Simulation summary

HSE06 ΔSCF on r2SCAN geometries predicts that an O atom (neighbours In at 2.12 Å (which has 6 O), In at 2.19 Å (6 O), In at 2.22 Å (6 O), In at 2.30 Å (6 O); 2.67 Å from the defect) at interstitial H (charge -1; as H on metal; nearest metals In at 1.8 Å, In at 2.0 Å, In at 2.2 Å, In at 3.0 Å and In at 3.4 Å) in glassy In2O3 (remark: not checked against measurements; a learned potential made the glass; usually not the lowest form at this charge; includes a lasting rearrangement of the glass; without the cell's charged background, about 0.2 eV higher per unit of positive charge) has a core-level O 1s binding-energy shift (relative to its element's mean in the defect-free film) of -0.18 eV. DFT-r2SCAN predicts that an O vacancy near the interface of amorphous Al2O3 on amorphous InGa3Zn2O8 (0.3 Å into the amorphous InGa3Zn2O8 from interface 1, total charge 0, reaction: the O vacancy + H2 → 2 H on its cations) (remark: one path at one site in one model; the products have a lower arrangement; not checked against measurements) has an energy of the final state relative to the neutral site alone and H2 in the gas of 1.02 eV. ωB97M-V//ωB97X-D3(BJ) gives the gas-phase electron–SnBr3 collision process yielding the SnBr2⁺ fragment ion, a neutral Br atom and 2 free electrons (remark: not checked against measurements) a thermochemical threshold energy at 0 K of 10.86 eV. RPBE-D3//r2SCAN+rVV10 gives hexafluorobutadiene adsorbed on amorphous SiO2 with 4.1 Si-CH3 per nm² (coverage 0.69 per nm², reacted: split into C5H3F5 (with CH3 from the surface, unbound) and F (on Si), 1 C-F bond opened and 1 C-C bond formed) (remark: not checked against measurements; one small patch, and a learned potential made the glass; other products may be lower) a reactive adsorption energy from the gas (negative if exothermic) of -2.96 eV. optB88-vdW//rev-vdW-DF2 predicts that CCC(a) → C2(a) + C(a) on the ruthenium (10-15) surface (remark: the same calculation in rev-vdW-DF2 missed its lab check) has an activation barrier from the adsorbed reactant of 1.04 eV. HSE06+rVV10 on r2SCAN+rVV10 geometries predicts that one Ta atom on free-standing monolayer h-BN with a 21.8° tilt boundary of pentagons and heptagons, with N-N bonds (where it lands from above, in a periodic sheet of 96 atoms) (remark: the cell has a second, opposite boundary) has a highest filled level relative to the vacuum (on the atom's side) of -4.24 eV and a lowest empty level relative to the vacuum (on the atom's side) of -2.33 eV. PBE0-D3(BJ)//ωB97X-D3(BJ) predicts that the gas-phase dissociative ionization e⁻ + InCl(OiPr) → InCl + OiPr⁺ (rearranged) + 2 e⁻ (remark: not checked against measurements) has a thermochemical threshold energy at 0 K of 6.75 eV. transition-state theory on r2SCAN+rVV10 gives H2 adsorbed on a-HfO2 (6.7 OH/nm²) after dissociative adsorption of MoOCl4 into MoOCl3* and Cl* (surface cell area 1.19 nm², p = 10 Pa) (remark: not checked against measurements; one patch of a glass that a learned potential made; the precursor's own reaction is doubtful; the reference surface relaxed to a lower form) a log10 of the equilibrium fractional coverage by the intact molecule, ignoring reactions (250 °C) of -6.7. r2SCAN on r2SCAN+rVV10 geometries gives an O atom (bonded to C and Si) of intact adsorbed Si(OEt)4 on pristine Rh(111) (surface coverage 1.01 nm⁻²) (remark: the hole is probably overscreened in this small cell; a charge-transfer final state, so the main line may lie higher) a Bader charge of O (with the core hole, counting its charge) of -0.80 e and an adsorbate's gain of Bader electrons with the core hole (which overstates the charge transfer) of 0.50. r2SCAN-D4//ωB97X-D3(BJ) predicts that the GaBr + I⁺ + 2e⁻ channel in the electron ionization of gas-phase GaBrI (remark: not checked against measurements) has a thermochemical threshold energy at 0 K of 11.56 eV. ωB97M-V//ωB97X-D3(BJ) gives gaseous FCN (name: cyanogen fluoride) a N 2p share of the orbital emptied by vertical ionization of 53 %, a C 2p share of the orbital emptied by vertical ionization of 29 %, a F 2p share of the orbital emptied by vertical ionization of 14 %, a share of the orbital emptied by vertical ionization that lies outside the free atoms' occupied shells of 5 % and a root-mean-square radius of the orbital emptied by vertical ionization of 1.2 Å. DFT-r2SCAN gives an In atom (bonded to 6 O; 3.84 Å from the defect) at interstitial H (charge -1; as H on metal; nearest metals In at 1.8 Å, Zn at 1.9 Å, In at 2.7 Å, Zn at 2.8 Å and Zn at 3.6 Å) in a-In–Ga–Zn–O with cation ratio In:Ga:Zn = 5:1:3 (remark: not checked against measurements; a learned potential made the glass; usually not the lowest form at this charge; without the cell's charged background, about 0.2 eV higher per unit of positive charge; with the core hole its sign may differ) an initial-state In 1s binding-energy shift (relative to its element's mean in the defect-free film) of -0.16 eV and an initial-state In 1s binding-energy shift (relative to the same atom without the defect) of -0.08 eV.